First-principles data

According to optB86b-vdW on r2SCAN geometries, vacancy-mediated vanadium diffusion in cubic RhAl [Pm3̄m] (at an Al lattice site with a paired Al vacancy, rich limits bounded by the pure elements or by spontaneously forming vacancies, no competing compounds included) (remark: the same calculation in r2SCAN missed its lab check; diffusion in real samples may be far faster) has a Rh-rich activation energy for diffusion via equilibrium vacancies of 2.68 eV and an Al-rich activation energy for diffusion via equilibrium vacancies of 4.41 eV.
According to r2SCAN on HSE06 geometries, a defect pair of a carbon substitutional on nitrogen and a beryllium substitutional on aluminum in AlN (charge -1, spin 1/2, about C3v symmetry, nucleus: Al with 4 N at 1.88 to 1.90 Å, 4.32 Å from the atom with the most spin, mean of 6 alike) (remark: the isotropic part lacks core polarization) has an a_iso(²⁷Al) of 1.18 MHz and a ²⁷Al anisotropic hyperfine constant b (A∥ = a + 2b) of 0.35 MHz.
According to r2SCAN ΔSCF on r2SCAN+rVV10 geometries, a C atom (in CH3; bonded to 3 H, and to Ge of the surface; one of 2 alike) of the adsorbed product of the step AlMe2* → AlMe* + Me* (earlier: AlMe3 monomer dissociates at its bond to Me) on bare Ge(100), with buckled dimers (p(2×2)) (coverage 0.78 per nm²) (remark: its lab check passed, but had no case like this; the product may have lower forms) has a binding energy E_b of the carbon 1s level with respect to the vacuum level of the surface without adsorbates (calibrated to one measured line) of 288.60 eV.
At the HSE06 + one-dimensional multiphonon theory level, a defect pair of an oxygen monovacancy and a carbon substitutional on aluminum in α-Al₂O₃ (total magnetic moment 0 μB for q = +3 and 1 μB for q = +2, metastable configuration at q = +3) (remark: one charge is never the lowest (negative U); the carrier changes its orbital on the way; the repulsion is overstated; such values missed their lab check badly, and real capture can be far faster) shows a hole capture cross section by direct multiphonon emission at 300 K for the defect in charge state +2 of 3.2e-22 cm², a hole capture cross section by direct multiphonon emission at 150 K for the defect in charge state +2 of 7.2e-24 cm², a hole capture cross section by direct multiphonon emission at 450 K for the defect in charge state +2 of 2.4e-21 cm², a direct multiphonon rate coefficient for hole capture at T = 300 K into the defect with initial charge q = +2 of 2.6e-15 cm³/s and an activation energy of the hole capture cross section near 300 K for charge state +2 of 0.13 eV.